Calculated properties

We ran DFT (PBEsol) on MgTi2VN4 [R-3m] and found that its crystal density is 5.10 g/cm^3, its energy relative to competing phases is 44 meV atom⁻¹ and its DOS at E_F is 0.33 per eV per atom.